Simulation summary

Sc4WRu5 (space group P4/mmm), (110) surface, 6.6 Å film by DFT-HSE06 (remark: doubtful: it includes the strain energy of another functional's geometry) → surface energy 2.3 J/m²
FeIr2Pd (space group R-3m), (11-20) surface, 6.7 Å film by SevenNet-l3i5 (machine-learned potential) → surface energy 1.7 J/m²
(0001)-oriented Au3Y2Ca2 surface (space group R-3m), thickness t = 16.3 Å by DFT-r2SCAN → surface energy 0.9 J/m²
(110)-oriented GaIn2As3 surface (space group C2221), thickness t = 5.7 Å by MACE-MPA-0 (machine-learned potential) → surface energy 0.5 J/m²